Computed values

| Crystal | Space group | Case | Functional | Result |
|---|---|---|---|---|
| Li4HfS4 | I-42m | - | PET-OMAD-S (machine-learned potential) | frequency of the lowest Γ-point optical mode (negative values denote imaginary frequencies) 112.0 1/cm |
| Ni2AgS4 | Fd-3m | - | GGA-PBEsol | V/N 16 Å³/atom |
| LaRu2GeSi | I4mm | +2.25% biaxial strain in the (001) plane, other dimensions held | PET-MAD-S 1.6 (machine-learned potential) | total energy per atom referenced to zero strain 15.40 meV per atom; mean in-plane normal stress in the tension-positive convention 5.797 GPa |
| TiSe5 | Cmcm | - | r²SCAN+D3(BJ) | V/N 24 Å³/atom |